Simulation summary

amorphous mixed oxide of indium, gallium and zinc in the atomic proportions 5:1:6, O atom (bonded to 1 In and 3 Zn; 3.12 Å from the defect) at an O vacancy holding two H (charge 0; as two H on metals; the missing O was bonded to 4 Zn; nearest metals Zn at 1.9 Å, Zn at 1.9 Å, Zn at 1.9 Å, Zn at 2.2 Å and Ga at 3.5 Å); LAK on r²SCAN geometries (remark: such values missed their lab check; a learned potential made the glass); quadrupole coupling C_Q of ¹⁷O: -1.31 MHz
a-Ga-Zn-O (cation ratio Ga:Zn = 1:2), O atom (bonded to 1 Ga and 3 Zn at 1.85 to 2.13 Å), pristine structure from quench run 4; r2SCAN meta-GGA (remark: such values missed their lab check; a learned potential made the glass); quadrupole coupling C_Q of ¹⁷O: -2.27 MHz; field-gradient asymmetry η: 0.82
amorphous In$_2$O$_3$, O atom (bonded to 4 In at 2.10 to 2.30 Å), pristine structure from quench run 6; r2SCAN meta-GGA (remark: such values missed their lab check; a learned potential made the glass); quadrupole coupling C_Q of ¹⁷O: 2.48 MHz; field-gradient asymmetry η: 0.65
amorphous mixed oxide of indium, gallium and zinc in the atomic proportions 2:3:1, O atom (bonded to 1 In, 2 Ga and 1 Zn at 1.88 to 2.29 Å), pristine structure from quench run 5; HSE06 on r²SCAN geometries (remark: such values missed their lab check; a learned potential made the glass); quadrupole coupling C_Q of ¹⁷O: -3.29 MHz
a-In-Ga-O (cation ratio In:Ga = 1:2), O atom (bonded to 1 In and 2 Ga; 3.58 Å from the defect) at interstitial H (charge +1; as a hydroxyl; nearest metals Ga at 2.4 Å, Ga at 2.5 Å, In at 2.6 Å, Ga at 2.9 Å and In at 3.3 Å); LAK on r²SCAN geometries (remark: such values missed their lab check; a learned potential made the glass; includes a lasting rearrangement of the glass); quadrupole coupling C_Q of ¹⁷O: 4.56 MHz
amorphous Ga-Zn oxide (Ga:Zn = 1:5), O atom (bonded to 1 Ga and 2 Zn; 2.79 Å from the defect) at an O vacancy (charge 0; the missing O was bonded to 2 Ga and 1 Zn; nearest metals Ga at 1.6 Å, Ga at 1.8 Å, Zn at 2.5 Å, Zn at 3.0 Å and Zn at 3.4 Å); LAK on r²SCAN geometries (remark: such values missed their lab check; a learned potential made the glass); quadrupole coupling C_Q of ¹⁷O: 4.53 MHz
amorphous InGaZnO4 of low density (5.24 g/cm³), O atom (bonded to 1 In and 3 Zn; 2.81 Å from the defect) at an O vacancy with one H 2.1 Å away (charge -1; as H on metal; the missing O was bonded to 2 Ga and 1 Zn; the metals nearest to the vacant site are Ga at 1.4 Å, Ga at 1.4 Å, Zn at 1.9 Å, Ga at 3.8 Å and In at 3.8 Å); HSE06 on r²SCAN geometries (remark: such values missed their lab check; a learned potential made the glass; metals trap two of the electrons, and in HSE06 such forms are almost never as stable as charge +1); quadrupole coupling C_Q of ¹⁷O: 1.15 MHz
amorphous In-Zn oxide (In:Zn = 2:1), O atom (bonded to 2 In and 1 Zn; to 3 In and 1 Zn without the defect; 1.77 Å from the defect) at interstitial H (charge +1; as a hydroxyl; nearest metals Zn at 2.4 Å, In at 2.6 Å, In at 2.7 Å, In at 2.7 Å and Zn at 3.0 Å); LAK on r²SCAN geometries (remark: such values missed their lab check; a learned potential made the glass; includes a lasting rearrangement of the glass); quadrupole coupling C_Q of ¹⁷O: 3.71 MHz
amorphous mixed oxide of indium, gallium and zinc in the atomic proportions 1:1:4, O atom (bonded to 1 Ga and 2 Zn at 1.84 to 2.01 Å), pristine structure from quench run 5; HSE06 on r²SCAN geometries (remark: such values missed their lab check; a learned potential made the glass); quadrupole coupling C_Q of ¹⁷O: 5.40 MHz
a-In-Ga-O (cation ratio In:Ga = 1:5), O atom (bonded to 1 In and 2 Ga; 2.52 Å from the defect) at an O vacancy holding one H (charge -1; as H on metal; the missing O was bonded to 1 In and 2 Ga; nearest metals Ga at 1.3 Å, Ga at 1.8 Å, In at 2.4 Å, Ga at 3.1 Å and Ga at 3.6 Å); HSE06 on r²SCAN geometries (remark: such values missed their lab check; a learned potential made the glass; the structure isn't a minimum in HSE06; it may ionize in a larger cell; metals trap two of the electrons, and in HSE06 such forms are almost never as stable as charge +1); quadrupole coupling C_Q of ¹⁷O: 4.27 MHz
amorphous mixed oxide of indium, gallium and zinc in the atomic proportions 3:1:2, O atom (bonded to 1 In and 3 Zn; 3.17 Å from the defect) at an O vacancy (charge 0; the missing O was bonded to 1 In and 2 Zn; nearest metals Zn at 1.7 Å, Zn at 1.8 Å, In at 1.8 Å, In at 3.2 Å and Ga at 3.5 Å); LAK on r²SCAN geometries (remark: such values missed their lab check; a learned potential made the glass); quadrupole coupling C_Q of ¹⁷O: 2.87 MHz
a-In-Ga-O (cation ratio In:Ga = 3:1), O atom (bonded to 3 In and 1 Ga; 2.96 Å from the defect) at interstitial H (charge -1; as a hydroxyl; nearest metals Ga at 2.7 Å, Ga at 2.7 Å, In at 2.8 Å, In at 2.8 Å and Ga at 3.2 Å); r2SCAN meta-GGA (remark: such values missed their lab check; a learned potential made the glass; metals trap two of the electrons, and in HSE06 such forms are almost never as stable as charge +1; includes a lasting rearrangement of the glass; the sign means little, as η is near 1); quadrupole coupling C_Q of ¹⁷O: -2.00 MHz; field-gradient asymmetry η: 0.95
amorphous mixed oxide of indium, gallium and zinc in the atomic proportions 2:1:2, O atom (bonded to 2 In, 1 Ga and 1 Zn; 3.99 Å from the defect) at interstitial H (charge +1; as a hydroxyl; nearest metals Zn at 2.5 Å, In at 2.6 Å, In at 2.7 Å, Zn at 2.9 Å and In at 3.1 Å); r2SCAN meta-GGA (remark: such values missed their lab check; a learned potential made the glass); quadrupole coupling C_Q of ¹⁷O: -1.65 MHz; field-gradient asymmetry η: 0.70
amorphous In-Ga-Zn oxide (In:Ga:Zn = 1:1:2), O atom (bonded to 1 In and 2 Zn; 3.88 Å from the defect) at an O vacancy with one H 3.4 Å away (charge -1; as H on metal; the missing O was bonded to 1 Ga and 3 Zn; the metals nearest to the vacant site are Zn at 1.5 Å, Ga at 1.6 Å, Zn at 2.8 Å, Zn at 3.3 Å and Zn at 3.4 Å); r2SCAN meta-GGA (remark: such values missed their lab check; a learned potential made the glass; metals trap two of the electrons, and in HSE06 such forms are almost never as stable as charge +1); quadrupole coupling C_Q of ¹⁷O: 5.72 MHz; field-gradient asymmetry η: 0.23
amorphous mixed oxide of indium, gallium and zinc in the atomic proportions 1:4:1, O atom (bonded to 3 Ga; 3.25 Å from the defect) at interstitial H (charge -1; as a hydroxyl; nearest metals Ga at 2.4 Å, Ga at 2.5 Å, Ga at 2.6 Å, Ga at 3.0 Å and In at 3.1 Å); HSE06 on r²SCAN geometries (remark: such values missed their lab check; a learned potential made the glass; metals trap two of the electrons, and in HSE06 such forms are almost never as stable as charge +1); quadrupole coupling C_Q of ¹⁷O: 6.76 MHz
amorphous In-Ga-Zn oxide (In:Ga:Zn = 3:1:1), O atom (bonded to 2 In, 1 Ga and 1 Zn; 3.22 Å from the defect) at interstitial H (charge +1; as a hydroxyl; nearest metals Ga at 2.4 Å, In at 2.6 Å, Ga at 2.6 Å, In at 2.9 Å and In at 2.9 Å); LAK on r²SCAN geometries (remark: such values missed their lab check; a learned potential made the glass); quadrupole coupling C_Q of ¹⁷O: -2.41 MHz
a-Ga-Zn-O (cation ratio Ga:Zn = 1:1), O atom (bonded to 2 Ga and 1 Zn; 2.60 Å from the defect) at an O vacancy holding one H (charge +1; as H on metal; the missing O was bonded to 2 Ga and 1 Zn; nearest metals Ga at 1.8 Å, Ga at 1.9 Å, Zn at 2.6 Å, Zn at 2.9 Å and Ga at 3.3 Å); r2SCAN meta-GGA (remark: such values missed their lab check; a learned potential made the glass); quadrupole coupling C_Q of ¹⁷O: 3.50 MHz; field-gradient asymmetry η: 0.83
amorphous mixed oxide of indium, gallium and zinc in the atomic proportions 10:1:1, O atom (bonded to 3 In and 2 Zn; to 3 In and 1 Zn without the defect; 3.06 Å from the defect) at interstitial H (charge -1; as a hydroxyl; nearest metals Ga at 2.4 Å, In at 2.6 Å, In at 2.7 Å, In at 2.7 Å and In at 3.2 Å); LAK on r²SCAN geometries (remark: such values missed their lab check; a learned potential made the glass; metals trap two of the electrons, and in HSE06 such forms are almost never as stable as charge +1; includes a lasting rearrangement of the glass; the sign means little, as η is near 1); quadrupole coupling C_Q of ¹⁷O: -1.88 MHz
amorphous mixed oxide of indium, gallium and zinc in the atomic proportions 1:3:2, O atom (bonded to 1 In, 1 Ga and 2 Zn; 3.81 Å from the defect) at an O vacancy holding two H (charge +2; as one H on metal and a hydroxyl; the missing O was bonded to 2 Ga and 2 Zn; nearest metals Zn at 1.5 Å, Ga at 1.9 Å, Zn at 2.2 Å, Ga at 2.3 Å and Ga at 3.3 Å); r2SCAN meta-GGA (remark: such values missed their lab check; a learned potential made the glass); quadrupole coupling C_Q of ¹⁷O: 2.74 MHz; field-gradient asymmetry η: 0.73
amorphous Ga$_2$O$_3$, O atom (bonded to 3 Ga; 3.42 Å from the defect) at an O vacancy holding one H (charge +1; as H on metal; the missing O was bonded to 3 Ga; nearest metals Ga at 2.0 Å, Ga at 2.0 Å, Ga at 2.2 Å, Ga at 3.1 Å and Ga at 3.3 Å); LAK on r²SCAN geometries (remark: such values missed their lab check; a learned potential made the glass); quadrupole coupling C_Q of ¹⁷O: 4.65 MHz
a-Ga-Zn-O (cation ratio Ga:Zn = 2:1), O atom (bonded to 2 Ga and 1 Zn; to 2 Ga and 2 Zn without the defect; 3.75 Å from the defect) at an O vacancy holding one H (charge -1; as H on metal; the missing O was bonded to 2 Ga and 1 Zn; nearest metals Ga at 1.7 Å, Zn at 2.0 Å, Ga at 2.5 Å, Zn at 3.0 Å and Ga at 3.1 Å); HSE06 on r²SCAN geometries (remark: such values missed their lab check; a learned potential made the glass; metals trap two of the electrons); quadrupole coupling C_Q of ¹⁷O: 3.68 MHz
a-In-Zn-O (cation ratio In:Zn = 1:1), O atom (bonded to 2 In and 2 Zn at 1.95 to 2.35 Å), pristine structure from quench run 6; HSE06 on r²SCAN geometries (remark: such values missed their lab check; a learned potential made the glass); quadrupole coupling C_Q of ¹⁷O: -1.71 MHz
a-Ga-Zn-O (cation ratio Ga:Zn = 5:1), O atom (bonded to 3 Ga and 1 Zn; 3.33 Å from the defect) at interstitial H (charge +1; as a hydroxyl; nearest metals Ga at 2.3 Å, Zn at 2.4 Å, Zn at 2.8 Å, Ga at 3.0 Å and Ga at 3.3 Å); HSE06 on r²SCAN geometries (remark: such values missed their lab check; a learned potential made the glass); quadrupole coupling C_Q of ¹⁷O: -1.94 MHz
amorphous mixed oxide of indium, gallium and zinc in the atomic proportions 1:2:1, O atom (bonded to 1 In and 2 Ga; 3.04 Å from the defect) at an O vacancy holding two H (charge +2; as one H on metal and a hydroxyl; the missing O was bonded to 2 Ga and 1 Zn; nearest metals Ga at 1.6 Å, Zn at 2.7 Å, Ga at 2.8 Å, Ga at 2.8 Å and Ga at 3.1 Å); r2SCAN meta-GGA (remark: such values missed their lab check; a learned potential made the glass); quadrupole coupling C_Q of ¹⁷O: -3.11 MHz; field-gradient asymmetry η: 0.80
amorphous In-Ga-Zn oxide (In:Ga:Zn = 1:3:6), O atom (bonded to 1 Ga and 3 Zn at 1.89 to 2.46 Å), defect-free, quenched sample 6; HSE06 on r²SCAN geometries (remark: such values missed their lab check; a learned potential made the glass); quadrupole coupling C_Q of ¹⁷O: -4.45 MHz
a-In-Zn-O (cation ratio In:Zn = 1:5), O atom (bonded to 4 Zn at 1.93 to 2.20 Å), pristine structure from quench run 3; HSE06 on r²SCAN geometries (remark: such values missed their lab check; a learned potential made the glass); quadrupole coupling C_Q of ¹⁷O: 4.27 MHz
a-In-Zn-O (cation ratio In:Zn = 1:2), O atom (bonded to 4 Zn; to 5 Zn without the defect; 2.88 Å from the defect) at an O vacancy holding one H (charge -1; as H on metal; the missing O was bonded to 4 Zn; nearest metals Zn at 1.7 Å, Zn at 1.8 Å, Zn at 2.3 Å, Zn at 3.2 Å and Zn at 3.4 Å); r2SCAN meta-GGA (remark: such values missed their lab check; a learned potential made the glass; it may ionize in a larger cell; metals trap two of the electrons, and in HSE06 such forms are almost never as stable as charge +1; includes a lasting rearrangement of the glass); quadrupole coupling C_Q of ¹⁷O: 5.74 MHz; field-gradient asymmetry η: 0.44
amorphous In-Ga-Zn oxide (In:Ga:Zn = 2:1:3), O atom (bonded to 2 In and 2 Zn; 2.72 Å from the defect) at interstitial H (charge -1; as H on metal; nearest metals Zn at 1.5 Å, Zn at 1.8 Å, Zn at 1.9 Å, Zn at 2.9 Å and Zn at 3.4 Å); LAK on r²SCAN geometries (remark: such values missed their lab check; a learned potential made the glass; usually not the lowest form at this charge; includes a lasting rearrangement of the glass); quadrupole coupling C_Q of ¹⁷O: -1.76 MHz
a-In-Ga-O (cation ratio In:Ga = 1:1), O atom (bonded to 2 In and 2 Ga; 3.28 Å from the defect) at interstitial H (charge -1; as a hydroxyl; nearest metals Ga at 2.3 Å, Ga at 2.6 Å, In at 2.6 Å, In at 2.9 Å and Ga at 3.1 Å); HSE06 on r²SCAN geometries (remark: such values missed their lab check; a learned potential made the glass; metals trap two of the electrons, and in HSE06 such forms are almost never as stable as charge +1; includes a lasting rearrangement of the glass); quadrupole coupling C_Q of ¹⁷O: -3.31 MHz
a-In-Zn-O (cation ratio In:Zn = 5:1), O atom (bonded to 3 In and 1 Zn at 2.01 to 2.31 Å), pristine structure from quench run 3; r2SCAN meta-GGA (remark: such values missed their lab check; a learned potential made the glass); quadrupole coupling C_Q of ¹⁷O: -1.78 MHz; field-gradient asymmetry η: 0.68
a-In-Ga-O (cation ratio In:Ga = 2:1), O atom (bonded to 3 In and 1 Ga; 2.98 Å from the defect) at an O vacancy (charge 0; the missing O was bonded to 1 In and 2 Ga; nearest metals In at 1.8 Å, Ga at 1.8 Å, Ga at 2.7 Å, Ga at 3.0 Å and In at 3.6 Å); LAK on r²SCAN geometries (remark: such values missed their lab check; a learned potential made the glass; the structure isn't a minimum in HSE06; it may ionize in a larger cell; the sign means little, as η is near 1); quadrupole coupling C_Q of ¹⁷O: -2.22 MHz
amorphous mixed oxide of indium, gallium and zinc in the atomic proportions 3:2:1, O atom (bonded to 2 Ga and 1 Zn at 1.85 to 2.07 Å), pristine structure from quench run 5; r2SCAN meta-GGA (remark: such values missed their lab check; a learned potential made the glass); quadrupole coupling C_Q of ¹⁷O: 5.71 MHz; field-gradient asymmetry η: 0.25